{"compound": "hafnium titanium silicide HfTi3Si4", "space_group": "Pm", "system": "Pm ordering, 30% unlike pairs", "method": "r2SCAN+rVV10", "remark": "doubtful: it includes the strain energy of another functional's geometry", "formation enthalpy [eV atom⁻¹]": -0.8}
{"compound": "1T-HfS2", "space_group": "P-3m1", "system": "-1% uniaxial strain along [1-100]", "method": "r2SCAN+D3(BJ)-ATM", "ε(0)": 25, "lab value": "unstrained HfS2 (CdI2 type, P-3m1): static permittivity = 20.5 (in the basal plane, 298 K, from oscillator fit to reflectance, infrared reflectance)"}
{"compound": "Ge2SbGaS5", "space_group": "P3m1", "method": "GGA-PBEsol", "remark": "doubtful: the gap is so narrow that the bands may be inverted", "directionally averaged hole effective mass (harmonic mean) [m₀]": 0.641}
{"compound": "Al5P2As3", "space_group": "R3m", "method": "PBE+D3", "directionally averaged hole effective mass (harmonic mean) [m₀]": 0.286, "Voigt–Reuss–Hill shear modulus [GPa]": 43.00, "E_VRH [GPa]": 108.5, "elastic constant C11 [GPa]": 141.2, "elastic constant C12 [GPa]": 47.22}
{"compound": "B20 NiSi", "space_group": "P213", "system": "+1.6% biaxial strain in the (001) plane", "method": "r²SCAN", "D(E) averaged from about 0.2 eV below to about 0.2 eV above E_F [states/eV per atom]": 0.279, "elastic strain energy [meV atom⁻¹]": 2.428, "mean in-plane stress (negative in compression) [GPa]": 2.067}
{"compound": "Mo4SSe7", "space_group": "P3m1", "method": "r2SCAN+D3(BJ)", "computed energy band gap [eV]": 0.7}
{"compound": "tetragonal tungstia", "space_group": "P4/nmm", "system": "ε_biax = +0.8% in the (001) plane", "method": "WC", "lowest optical phonon frequency at Γ (imaginary shown as negative) [cm^-1]": -194.9}
{"compound": "NaLiFe2F6", "space_group": "Amm2", "system": "spins alternating (100) planes", "method": "PBEsol0", "net magnetic moment μ [μB/atom]": 0.0}
{"compound": "rock-salt yttrium monobismuthide", "space_group": "Fm-3m", "method": "MACE-MPA-0 (machine-learned potential)", "K_0 [GPa]": 52}
{"compound": "magnesium gallium nitride Mg3Ga2N4", "space_group": "C2/c", "method": "revTPSS", "average electron effective mass [m₀]": 0.16}
{"compound": "GeSi3O8", "space_group": "P3", "system": "-2% biaxial strain in the (11-20) plane", "method": "GGA-PBE", "average electron effective mass [m₀]": 0.62}
{"compound": "magnesium zinc oxide MgZn4O5", "space_group": "P6_3mc", "method": "GGA-PBEsol", "average electron effective mass [m₀]": 0.19}
{"compound": "tungsten molybdenum oxide WMo2O6", "space_group": "P3m1", "method": "rev-vdW-DF2", "volume per atom [Å3/atom]": 11}
{"compound": "CoNi7Si3Ge", "space_group": "Pm", "method": "RPBE", "computed energy band gap [eV]": 0.0}
{"compound": "HfNF", "space_group": "F-43m", "method": "GGA-PBEsol", "Voigt–Reuss–Hill shear modulus [GPa]": 91.21, "E_VRH [GPa]": 241.2, "elastic constant C11 [GPa]": 471.2, "elastic constant C12 [GPa]": 103.5, "elastic constant C44 [GPa]": 54.69}
{"compound": "NiAs-type magnesium monosulfide", "method": "GGA-PBEsol", "crystallographic density D_x [g/cm³]": 2.679, "mean nearest-neighbor separation [Å]": 2.595, "unit-cell edge length a [Å]": 3.629, "length of lattice vector c [Å]": 6.128, "smallest separation between any magnesium atom and another atom [Å]": 2.595, "lab value": "MgS (NaCl type, Fm-3m): density = 2.66 g/cm³"}